{"formula": "antiferrodistortive strontium titanium oxide", "case": "Au_Ti center, net spin 0 μB at charge +1 and 1 μB at charge 0", "xc": "DD-r2SCAN", "remark": "one charge is never the lowest (negative U); depends on the cell's size; may include a distortion of the host itself; such values missed their lab check", "Franck–Condon relaxation energy in charge state +1 after a vertical transition from charge state 0 [eV]": 1.35, "Huang–Rhys S of the final charge state +1 after a vertical transition at the geometry of charge state 0": 34, "accepting-mode phonon energy ħΩ for charge state +1, along the +1/0 configuration coordinate [meV]": 33, "Franck–Condon relaxation energy in charge state 0 after a vertical transition from charge state +1 [eV]": 1.38, "Huang–Rhys S of the final charge state 0 after a vertical transition at the geometry of charge state +1": 35, "accepting-mode phonon energy ħΩ for charge state 0, along the +1/0 configuration coordinate [meV]": 33}
{"formula": "hcp Ru (112̄4)[11̄00] symmetric tilt grain boundary containing Ni", "case": "most stable site, one solute atom per 0.65 nm²", "xc": "r²SCAN", "shortest Ni–Ru interatomic distance involving the solute [Å]": 2.31, "Bader charge of the nickel solute [e]": -0.02, "Hirshfeld-projected local moment on the Ni impurity atom [Bohr magnetons]": 0.00, "V_Voronoi of the Ni solute [Å³]": 13.6}
{"formula": "LiF(100)", "case": "ligand transfer F* + SiI4 → I* + SiFI3, which hands I to a top Li atom (originally bonded to 5 F), 1.18 nm² cell", "xc": "RPBE//r2SCAN+rVV10", "remark": "not checked against measurements; the product has a lower form", "ΔEr from isolated reactants to desorbed products [eV]": 0.94, "product desorption energy [eV]": -0.17}
{"formula": "ZrSi₂ (zirconium disilicide)", "sg": "Cmcm", "case": "helium trapped by the zirconium vacancy, He next to 10 Si, including the vacancy's formation, He taken from He gas, removed Zr referred to the pure element", "xc": "RPBE on rescaled r2SCAN geometries", "remark": "not checked against measurements", "dissolution energy neglecting zero-point vibrations [eV]": 4.33, "energy of dissolution (r2SCAN ZPVE included) [eV]": 4.41}
{"formula": "Ta₄N₅", "sg": "I4/m", "case": "Hᵢ center, most stable site, H next to 1 N", "xc": "r²SCAN", "minimum H-N distance [Å]": 1.03, "distance from H to the nearest ideal N lattice site [Å]": 1.26}
{"formula": "zinc-blende GaAs", "sg": "F-43m", "case": "Ir on Ga's site, net spin 1 μB at charge +1 and 2 μB at charge 0", "xc": "HSE", "remark": "the spin is unsure; from an extrapolated curve; such barriers missed their lab check, and real ones can be far lower", "classical electron trapping barrier from configuration-coordinate potential energy curves, defect charge +1 before capture [eV]": 0.79, "classical thermal barrier for hole capture from the 1D configuration-coordinate model, starting charge state 0 [eV]": 0.26}
{"formula": "freestanding ZrO₂ membrane with (111) faces and 6 cation layers, derived from the polar oIII polymorph (Pca2_1)", "case": "polar axis c, with 1 × (OH⁻ added on the positive face and H⁺ added on the negative face), doped with 1 La for Zr and 1 interstitial H per 46 Å² cell, dopants in the outermost cation layer at the polarization's positive face", "xc": "r2SCAN+rVV10", "remark": "this method missed its lab check", "E_seg vs. slab center (negative favors segregation) [eV per La]": -2.397}
{"formula": "N/Ir(100) with 3.4 N atoms nm⁻² adsorbed on the originally clean surface", "case": "reaction N(g) → N(surface), 1.18 nm² cell", "xc": "RPBE//r2SCAN+rVV10", "remark": "r2SCAN+rVV10 missed its lab check; a rebuilt layer, which a real surface needn't reach", "ΔEr averaged over coverage from 0 to this value [eV]": -4.97}
{"formula": "amorphous In-Ga-Zn-O (In:Ga:Zn = 2:1:2)", "case": "Zn atom (bonded to 4 O; 3.89 Å from the defect) at an O vacancy holding one H (charge +1; as H on metal; the missing O was bonded to 2 In and 1 Zn; nearest metals In at 2.1 Å, Zn at 2.5 Å, Zn at 2.6 Å, In at 2.7 Å and Zn at 3.2 Å)", "xc": "HSE06 on r2SCAN geometries", "remark": "such values missed their lab check; a learned potential made the glass", "⁶⁷Zn quadrupolar coupling constant C_Q [MHz]": 28.8}
{"formula": "aqueous cleavage of the Si-Sb bond of SiH2(OH)-SbH2 (a cluster model of antimony-doped silicon) by acid hydrolysis with H3O⁺", "case": "3 further explicit waters, etchant at 1 mol/L, associative path", "xc": "r2SCAN-D4/SMD//B3LYP-D4", "remark": "this method missed its lab check; probably too high, as the hydronium must stay beside the bond", "Gibbs energy change ΔG for forming the prereaction complex from the separated reactants at 25 °C [kJ/mol]": 28.9, "ΔG‡(TS1) vs. separated reactants, 2 H transfers, 25 °C [kJ/mol]": 100.1, "free energy of INT1 (bond still intact) relative to isolated reactants at 25 °C [kJ/mol]": 86.1, "relative free energy at 25 °C of the adduct formed as the second intermediate, with the sum of the isolated reactants set to zero [kJ/mol]": 95.8, "free energy of the third transition state (Si-Sb bond breaking with hydrogen transfer) with respect to the isolated reactants at 25 °C [kJ/mol]": 95.9, "ΔGPC relative to isolated reactants (T = 25 °C) [kJ/mol]": -33.2}
{"formula": "the reaction CH3CH(CH3)O* → CH3C(CH3)O* + H* on Si/Ti-terminated Ti5Si3(0001)", "xc": "RPBE//rev-vdW-DF2", "remark": "not checked against measurements; the program warned about an electronic state", "reaction energy for separately adsorbed reactants and products [eV]": -0.42}
{"formula": "bare Si0.5Ge0.5(100), with buckled dimers (p(2×2))", "case": "etch step (*Ge)(*Si)(*SiI)GeI → (*Ge)(*Si)GeI2 + *Si (I moving from its neighbour; once the site has reacted with 1 I2), 1.22 nm² cell", "xc": "r2SCAN+rVV10", "remark": "one random arrangement of the alloy; other bonds change too; the saddle covers only a later part of the step", "zero-point correction to the activation barrier [eV]": -0.02}
{"formula": "monolayer MoTe₂ with an adsorbed Ru_6 cluster", "xc": "r2SCAN+rVV10", "remark": "this method missed its lab check; reactions weren't searched for, so a lower one may exist", "energy of a surface-bond-breaking form relative to the ground-state intact form [eV]": -10.82}
{"formula": "wurtzite aluminium nitride", "sg": "P6₃mc", "case": "nearest-neighbor Ti_Al–S_N pair, charge +1, spin 1/2, about Cs symmetry, nucleus: Al with 4 N at 1.86 to 1.94 Å, 2.76 Å from the atom with the most spin, mean of 2 alike", "xc": "DD-PBE0 on HSE06 geometries", "remark": "the isotropic part lacks core polarization", "²⁷Al isotropic hyperfine coupling constant [MHz]": 12.9, "axial part b of the aluminum-27 hyperfine interaction (A∥ = A_iso + 2b) [MHz]": -0.46}
{"formula": "Co substituting for Al at the coincidence interface of Al-terminated θ-CuAl2(001) with Ta-terminated WC-type TaN(0001)", "case": "most stable site, one solute atom per 1.08 nm², matched at 3:15 surface cells, rotated by 15°, TaN strained by 0.1% and -3.7%", "xc": "r²SCAN", "remark": "an idealized interface, with no sites tried inside the TaN; a lower, rearranged form isn't counted", "shortest Co–Al interatomic distance involving the solute [Å]": 2.41, "shortest Co–Cu interatomic distance involving the solute [Å]": 2.50, "Bader charge of the cobalt solute [e]": -1.44, "Hirshfeld-projected local moment on the Co impurity atom [Bohr magnetons]": 1.10, "V_Voronoi of the Co solute [Å³]": 14.0}
{"formula": "Cl incorporated on the Si sublattice where Si-terminated CoSi₂(111) meets Ta-terminated WC-type TaN(0001) in a coincidence lattice", "case": "substituting on the most compressed Si site, one solute atom per 0.86 nm², matched at 7:12 surface cells, rotated by 10.9°, TaN strained by -2.2% and -2.2%", "xc": "r²SCAN", "remark": "not checked against measurements; an idealized interface, with no sites tried inside the TaN; the solute relaxes over 1 Å off that site", "solute segregation energy, referenced to a substitutional site in bulk CoSi₂ (negative values favour segregation) [eV]": -0.18}